With r²SCAN, we obtain for the 36 In atoms in amorphous indium-zinc oxide (1:1 In:Zn) (defect-free, quenched sample 7) (remark: not checked against measurements; a learned potential made the glass) a standard deviation over atoms of the initial-state In 1s shift of 0.25 eV, a lowest initial-state In 1s binding-energy shift (relative to their mean) of -0.58 eV and a highest initial-state In 1s binding-energy shift (relative to their mean) of 0.47 eV.
Calculations on the 12 In atoms in amorphous In-Ga-Zn-O (In:Ga:Zn = 1:4:1) (defect-free, quenched sample 8) with r²SCAN (remark: not checked against measurements; a learned potential made the glass) yield a standard deviation over atoms of the initial-state In 1s shift of 0.31 eV, a lowest initial-state In 1s binding-energy shift (relative to their mean) of -0.48 eV and a highest initial-state In 1s binding-energy shift (relative to their mean) of 0.67 eV.